Computed values

Calculations on CaCuSi3 (space group I4mm) with SevenNet-0 (machine-learned potential) yield a lowest optical-branch frequency at the BZ center (negative for an imaginary mode) of -26.72 cm^-1.

Calculations on CaRhSn3 (space group I4mm) with HSE06 yield an electronic density of states near the Fermi level (within about 0.2 eV) of 0.306 states/eV per atom.

With HSE06+D3(BJ), we obtain for BiGaO3 (space group R-3) a me* of 0.94 m_0.

Calculations on HgZn3Te4 (space group Cm) with PBEsol yield a bulk modulus of 47 GPa.

Calculations on Cu2AlGaS4 (space group I-4) with HSE06 yield a lowest optical-branch frequency at the BZ center (negative for an imaginary mode) of 79.77 cm^-1.

Calculations on GaAl5N6 (space group P31m) with MVS yield a calculated Eg of 4.75 eV.

Calculations on RbK3AuICl2 (space group Pm) with SOGGA yield a calculated Eg of 3.07 eV.

With LDA, we obtain for PdSn2 (space group Fm-3m) (ε_[001] = +3%, uniaxial) a lowest optical-branch frequency at the BZ center (negative for an imaginary mode) of 121.6 cm^-1.